crystal; system; theory; remark; result
Ir(111) whose terrace holds 8.8 F atoms per nm²; etch step *IrF5 + *F → IrF6(g) (the Ir is an adatom, and takes F from the terrace), 1.02 nm² cell; r2SCAN+rVV10; "not checked against measurements; the open-shell product is less sure"; "ΔE to the separated products 3.09 eV; desorption energy of the gas-phase product from its most stable adsorbed configuration found 2.43 eV"
amorphous In-Ga oxide (In:Ga = 2:1); "O atom (neighbours Ga at 1.99 Å (which has 5 O), In at 2.15 Å (5 O), In at 2.22 Å (6 O), In at 2.23 Å (5 O); 2.49 Å from the defect) at an O vacancy holding one H (charge +1; as H on metal; the missing O was bonded to 4 In; nearest metals In at 2.0 Å, In at 2.2 Å, In at 2.3 Å, In at 2.6 Å and In at 3.6 Å)"; r2SCAN ΔSCF; "not checked against measurements; a learned potential made the glass; without the cell's charged background, about 0.2 eV higher per unit of positive charge"; O 1s core-level binding energy shift relative to the O average in the defect-free film 0.30 eV